With rSCAN, we obtain for Pd3Zn [P-6m2] a near-Fermi-level density of states (DOS, window half-width ≈ 0.2 eV) of 0.820 states/eV per atom and a mean Fermi velocity ⟨vF⟩ of 3.900 10⁵ m/s.
Calculations on Pd3AuW2 [Pmm2] with DFT (PBEsol) yield a near-Fermi-level density of states (DOS, window half-width ≈ 0.2 eV) of 0.515 states/eV per atom, a VRH shear modulus G of 113.8 GPa, a Young's modulus E in the Hill approximation of 298.6 GPa, a Hill-averaged Poisson ratio of 0.312, an aggregate compressional wave velocity VP of 5.046 km/s and a polycrystalline shear wave velocity of 2.640 km/s.
Calculations on cubic ScN (under biaxial strain of -1.5% in the (110) plane) with optB88-vdW yield a near-Fermi-level density of states (DOS, window half-width ≈ 0.2 eV) of 0.021 states/eV per atom, an E_strain of 7.706 meV/atom and a direction-averaged in-plane stress σip (positive for tension) of -7.367 GPa.
With MS-PBEl, we obtain for FeB [P-6m2] (under biaxial strain of +0.75% in the (11-20) plane) a near-Fermi-level density of states (DOS, window half-width ≈ 0.2 eV) of 0.409 states/eV per atom, a mean Fermi velocity ⟨vF⟩ of 3.858 10⁵ m/s, an E_strain of 1.709 meV/atom and a direction-averaged in-plane stress σip (positive for tension) of 4.687 GPa.
Calculations on ordered Hf0.5Zr0.5Zn [P4mm] with optB88-vdW yield a near-Fermi-level density of states (DOS, window half-width ≈ 0.2 eV) of 0.730 states/eV per atom and a mean Fermi velocity ⟨vF⟩ of 3.458 10⁵ m/s.
With DFT (r2SCAN), we obtain for Al3In2N4Sb [Cm] a near-Fermi-level density of states (DOS, window half-width ≈ 0.2 eV) of 0.152 states/eV per atom.
With vdW-DF3-opt2, we obtain for VRh [P2/m] a near-Fermi-level density of states (DOS, window half-width ≈ 0.2 eV) of 0.746 states/eV per atom.
Calculations on SnTi3 [Pm-3m] with DFT (PBEsol) yield a near-Fermi-level density of states (DOS, window half-width ≈ 0.2 eV) of 1.456 states/eV per atom.
With hybrid DFT (HSE06), we obtain for VTa5 [P4/mmm] a near-Fermi-level density of states (DOS, window half-width ≈ 0.2 eV) of 1.127 states/eV per atom.
With rev-vdW-DF2, we obtain for HfTe2 [P63mc] a near-Fermi-level density of states (DOS, window half-width ≈ 0.2 eV) of 0.305 states/eV per atom.
With hybrid DFT (HSE06), we obtain for SnInAg [R-3m] a near-Fermi-level density of states (DOS, window half-width ≈ 0.2 eV) of 0.349 states/eV per atom.
With vdW-DF-cx, we obtain for TaS2 [R-3m] a near-Fermi-level density of states (DOS, window half-width ≈ 0.2 eV) of 0.503 states/eV per atom and a mean Fermi velocity ⟨vF⟩ of 5.194 10⁵ m/s.
Calculations on Pt3ZrB [Pm-3m] with rSCAN yield a near-Fermi-level density of states (DOS, window half-width ≈ 0.2 eV) of 0.828 states/eV per atom.
With SOGGA11, we obtain for Fe6SbSi [P4/mmm] a near-Fermi-level density of states (DOS, window half-width ≈ 0.2 eV) of 0.918 states/eV per atom, a spin polarization near EF of -22.16 % and a maximum site-projected spin moment of 2.681 Bohr magnetons.
Calculations on TiScMg [P3m1] with DFT (PBEsol) yield a near-Fermi-level density of states (DOS, window half-width ≈ 0.2 eV) of 1.072 states/eV per atom, a mean Fermi velocity ⟨vF⟩ of 1.615 10⁵ m/s, a VRH shear modulus G of 32.74 GPa, a Young's modulus E in the Hill approximation of 83.51 GPa, a second-order elastic constant C11 of 113.4 GPa and a second-order elastic constant C12 of 51.57 GPa.
With DFT (r2SCAN), we obtain for ZnCa3O [Pm-3m] a near-Fermi-level density of states (DOS, window half-width ≈ 0.2 eV) of 0.555 states/eV per atom.